DFT results

crystal  space group  case  method  remark  result
gaseous GaHCl2  -  name: dichlorohydridogallium  ωB97X-D3(BJ)  -  zero-point energy 0.260 eV
wurtzite GaN with 16.7% Mg and 16.7% Zr on the cation sublattice  -  (0001)-oriented film at +2% biaxial strain, single Ga32Mg8Zr8N48 special quasirandom structure  PBEsol  not checked against measurements  electromechanical coupling kt² 18.3 %
slab model of the orthorhombic Pca21 ZrO2 (011) surface (free-standing, 8 cation layers)  -  c-axis polarization, 1 NH3 added to each side of the slab, in-plane cell area 38 Å²  r2SCAN on r2SCAN+rVV10 geometries  not checked against measurements; includes the effect of the field from its faces' net charge; it may have no barrier to the lower form; only metastable  excess energy per surface area (mean of both faces, relative to the crystal and free NH3 at 0 K) 1.202 J/m²; energy relative to the bulk monoclinic (P21/c) phase and free NH3 at 0 K 404.7 meV per cation
adatom of aluminum on the C2/m CuAl(20-1) surface with a top layer of both aluminum and copper  -  lowest-energy (1×1) reconstruction found, cell with β = 125°  RPBE  not checked against measurements; this form of the face wouldn't be stable in equilibrium  effective formation energy (against the bulk, stoichiometric crystal at 300 °C) 0.21 eV
gaseous Fe(CO)3(NH3)⁺  -  quartet, cation of: amminetricarbonyliron  ωB97X-D3(BJ)  a ground state's spin is unsure  zero-point energy 1.674 eV
bare Pt(111) surface  -  one impact of a neutral 6.8 eV Xe atom, incidence angle 45° from the surface normal, impact parameters 1.61 and 1.20 Å to two top-layer Pt atoms, slab at 0 K  r2SCAN molecular dynamics  not checked against measurements; one trajectory, not a mean  kinetic energy of the reflected Xe 4.25 eV; share of its energy that the reflected Xe keeps 62.6 %; exit angle of the reflected Xe (from the normal) 58 degrees; scattering angle of the reflected Xe (from its incident direction) 77 degrees
InGaZnO4  P2/m  Cr on Ga's site, Ga and Zn ordered in rows, charge +1, spin 1, about Cs symmetry, nucleus: Zn with 4 O at 1.96 to 2.01 Å, 3.23 Å from the atom with the most spin, mean of 2 alike  PBEsol on HSE06 geometries  the isotropic part lacks core polarization  isotropic ⁶⁷Zn hyperfine coupling a 4.95 MHz; axial ⁶⁷Zn hyperfine coupling b (A∥ = a + 2b) 0.22 MHz
atomic Cl adsorbed on amorphous Si2N2O with 1.7 NH2, 3.4 OH and 3.4 NH per nm²  -  adsorbate density 0.85 nm^-2  rev-vdW-DF2//r2SCAN+rVV10  not checked against measurements; one small patch, and a learned potential made the glass; the surface is metastable, as it has a lower form  adsorption energy (negative if bound) -1.38 eV; adsorption energy (against half a free Cl2 molecule) 0.04 eV